Calculated properties

Calculations on the reaction MoCl5 → MoCl4* + Cl* on amorphous HfO2 with 6.7 × 10¹⁴ F atoms/cm² (supercell area 1.19 nm², p_gas = 10 Pa) with transition-state theory on HSE06-D3(BJ)//r2SCAN+rVV10 (remark: r2SCAN+rVV10 missed its lab check on sticking probabilities; a lower path may exist; one patch of a glass that a learned potential made; the product can fall back, so it assumes a further step that takes 1 s; the slab has a lower form) yield a log10 of the net rate per site in s⁻¹ at 150 °C, ignoring competing reactions of 4.2, a log10 of the net rate per site in s⁻¹ at 250 °C, ignoring competing reactions of 4.1, a log10 of the net rate per site in s⁻¹ at 350 °C, ignoring competing reactions of 4.1 and a log10 of the net rate per site in s⁻¹ at 450 °C, ignoring competing reactions of 3.1.
With transition-state theory on optB88-vdW//r2SCAN+rVV10, we obtain for the reaction [C2H6N]* + Ru(tmm)(CO)3 → [C2H6N]Ru(tmm)(CO)2* + CO (Ru(tmm)(CO)3 = tricarbonyl(trimethylenemethane)ruthenium) at a full inhibitor layer of (dimethylamino)trimethylsilane (bound by SiMe3(NMe2) → SiC3H9* + C2H6N*; 0.7 per nm²) on dehydrated surface of amorphous SiO2 bearing strained, exposed Si centers and 1.4 free OH groups per square nanometer (supercell area 1.45 nm², p_gas = 10 Pa) (remark: not checked against measurements; an unconfirmed saddle; one patch of a glass that a learned potential made; the slab has a lower form; with estimated vibrations) a log10 of the net rate per site in s⁻¹ at 150 °C, ignoring competing reactions of -17.4, a log10 of the net rate per site in s⁻¹ at 250 °C, ignoring competing reactions of -14.3 and a log10 of the net rate per site in s⁻¹ at 350 °C, ignoring competing reactions of -12.1.
Calculations on the reaction N-H* + HfCp(NMe2)3 → N-Hf(C5H5)(NMe2)2* + HNMe2 (HfCp(NMe2)3 = (cyclopentadienyl)tris(dimethylamido)hafnium) at a full inhibitor layer of octylphosphonic acid (bound by OctPO3H2 + NH2* → PC8H18O3* + NH3; 4.3 per nm²) on amorphous Si3N4 with 4.3×10¹⁴ cm⁻² NH2 and 4.3×10¹⁴ cm⁻² NH (supercell area 1.16 nm², p_gas = 10 Pa) with transition-state theory on optB88-vdW//r2SCAN+rVV10 (remark: not checked against measurements; from a constrained structure, not a true saddle; its edge-sharing tetrahedra may be unusually reactive; one patch of a glass that a learned potential made; other bonds change too; the final products' energy is unknown; the slab has a lower form; with estimated vibrations) yield a log10 of the net rate per site in s⁻¹ at 150 °C, ignoring competing reactions of -171.0, a log10 of the net rate per site in s⁻¹ at 250 °C, ignoring competing reactions of -139.1 and a log10 of the net rate per site in s⁻¹ at 350 °C, ignoring competing reactions of -117.5.
Calculations on the reaction SiH(NMe2)3 → Si(NMe2)3* + H* (SiH(NMe2)3 = tris(dimethylamino)silane) at a full inhibitor layer of butanethiol (bound by BuSH → C4H9S* + ½ H2; 5.7 per nm²), less one molecule per cell, on pristine Ru(0001) (supercell area 1.57 nm², p_gas = 10 Pa) with transition-state theory on r2SCAN+rVV10 (remark: not checked against measurements; a higher saddle may lie on the way; assumes that the H is carried off; with estimated vibrations) yield a log10 of the net rate per site in s⁻¹ at 150 °C, ignoring competing reactions of -30.6, a log10 of the net rate per site in s⁻¹ at 250 °C, ignoring competing reactions of -25.5 and a log10 of the net rate per site in s⁻¹ at 350 °C, ignoring competing reactions of -22.1.
With transition-state theory on rev-vdW-DF2//r2SCAN+rVV10, we obtain for the reaction Rh(acac)3 → Rh(acac)2* + acac* (Rh(acac)3 = tris(acetylacetonato)rhodium) on clean TiN (100) facet (supercell area 1.78 nm², p_gas = 10 Pa) (remark: this method missed its lab check on sticking probabilities; a higher saddle may lie on the way; crowded by its periodic images; the adsorbed molecule has a nearly broken bond; the product can fall back, so it assumes a further step that takes 1 s) a log10 of the net rate per site in s⁻¹ at 150 °C, ignoring competing reactions of -5.3, a log10 of the net rate per site in s⁻¹ at 250 °C, ignoring competing reactions of -4.2, a log10 of the net rate per site in s⁻¹ at 350 °C, ignoring competing reactions of -3.4 and a log10 of the net rate per site in s⁻¹ at 450 °C, ignoring competing reactions of -2.9.
With transition-state theory on r2SCAN+rVV10, we obtain for the reaction [C2H3O2]* + WF6 → F* + [C2H3O2]WF5* at a full inhibitor layer of acetic acid (bound by AcOH → C2H3O2* + ½ H2; 7.4 per nm²), less one molecule per cell, on bare W(110) (1.48 nm² cell, gas at 10 Pa) (remark: not checked against measurements; a higher saddle may lie on the way; an unconfirmed saddle; the adsorbed precursor is ionized, so this holds only at about one per cell; the product can fall back, so it assumes a further step that takes 1 s; with estimated vibrations) a log10 of the net rate per site in s⁻¹ at 250 °C, ignoring competing reactions of -16.4, a log10 of the net rate per site in s⁻¹ at 400 °C, ignoring competing reactions of -13.0 and a log10 of the net rate per site in s⁻¹ at 550 °C, ignoring competing reactions of -12.4.
Calculations on the reaction [C8H17O3P]H* + MoO2Cl2 → [C8H17O3P]MoO2Cl* + HCl at a full inhibitor layer of octylphosphonic acid (bound by OctPO3H2 → OctPO3H2*; 4.5 per nm²) on amorphous Al2O3 with 7.2 OH per nm² (1.11 nm² cell, gas at 10 Pa) with transition-state theory on rev-vdW-DF2//r2SCAN+rVV10 (remark: not checked against measurements; a chelated product may be lower; from a constrained structure, not a true saddle; one patch of a glass that a learned potential made; the constraint may raise the top; the products lie above the transition state; the reference layer relaxed to a lower form; the slab has a lower form; with estimated vibrations) yield a log10 of the net rate per site in s⁻¹ at 250 °C, ignoring competing reactions of -13.0, a log10 of the net rate per site in s⁻¹ at 400 °C, ignoring competing reactions of -10.2 and a log10 of the net rate per site in s⁻¹ at 550 °C, ignoring competing reactions of -8.3.
Calculations on the reaction O-H* + Ru(EtCp)2 → O-Ru(EtCp)* + EtCpH (Ru(EtCp)2 = bis(ethylcyclopentadienyl)ruthenium) at a full inhibitor layer of (dimethylamino)trimethylsilane (bound by SiMe3(NMe2) + H* → SiC3H9* + C2H7N; 3.3 per nm²), less one molecule per cell, on Si0.5Ge0.5(100) surface with each dimer's Si bearing OH and its Ge bearing H, on alternate sides of the dimer row (supercell area 1.22 nm², p_gas = 10 Pa) with transition-state theory on HSE06-D3(BJ)//r2SCAN+rVV10 (remark: not checked against measurements; one random arrangement of the alloy; with estimated vibrations) yield a log10 of the net rate per site in s⁻¹ at 150 °C, ignoring competing reactions of -21.6, a log10 of the net rate per site in s⁻¹ at 250 °C, ignoring competing reactions of -17.9 and a log10 of the net rate per site in s⁻¹ at 350 °C, ignoring competing reactions of -15.3.